DFT results

r2SCAN+SOC run on Nb₂Si in No. 140, at the lattice parameters of Mo₂Si finished: computed energy gap = 0.00 eV
r2SCAN+SOC run on 9R-BaRuO₃ in No. 166, sheared by +5.4% between the [11̄00] and [112̄0] axes finished: computed energy gap = 0.00 eV
DFT-HSE06 run on Na₃TeF in No. 221 finished: computed energy gap = 3.14 eV
LMBJ run on Pb₂Sn₂Se₂TeS in No. 8, under uniaxial strain of +0.8% in the [010] direction finished: computed energy gap = 0.64 eV
DFT-r2SCAN run on BeZnSe₂ in No. 122 finished: computed energy gap = 3.16 eV
AM05 run on CaCuSiGe2 in I4mm finished: computed energy gap = 0.00 eV
revTPSS run on CaAg₂Ge₂ in No. 139, under uniaxial strain of -2% in the [110] direction finished: computed energy gap = 0.00 eV
HISS run on Ca₂RhCuGa in No. 44, P = 1.5 GPa finished: computed energy gap = 0.00 eV